Task: estimate the LAK on r2SCAN geometries result for Zn2SnO4 (P4122) with 12.5% of the Sn sites occupied by Ta (1.5×10²¹ cm⁻³) (neutral dopants in a periodic supercell, undoped r2SCAN lattice parameters, without SOC) (remark: not checked against measurements).
Answer: number of delocalised electrons contributed per dopant 1

Q: What does r2SCAN meta-GGA give for hexagonal wurtzite-phase CdSe, space group P6₃mc (No. 186), with Ga on 6.25% of the Cd sites (1.1×10^21 cm^-3) (neutral dopant repeated periodically, cell clamped at the dopant-free r2SCAN+rVV10 lattice, SO coupling ignored) (remark: not checked against measurements; one dopant per cell can't show mixed charge states)?
A: The number of delocalised electrons contributed per dopant is 1.